Calculated properties

| compound | symmetry | functional | remark | result |
|---|---|---|---|---|
| YTiSi2O7 | C2 | r2SCAN+U and HSE06 | signs depend on the cell's orientation | piezoelectric strain tensor component d14 4.6 pC/N; piezoelectric strain tensor component d16 1.5 pC/N; piezoelectric strain tensor component d21 0.1 pC/N; piezoelectric strain tensor component d22 -2.1 pC/N; piezoelectric strain tensor component d23 -0.8 pC/N; piezoelectric strain tensor component d25 4.2 pC/N |
| MnPtSb | F-43m, #216 | r²SCAN | - | mean force-constant self-term for Mn 96 N/m; mean force-constant self-term for Pt 149 N/m; mean force-constant self-term for Sb 156 N/m |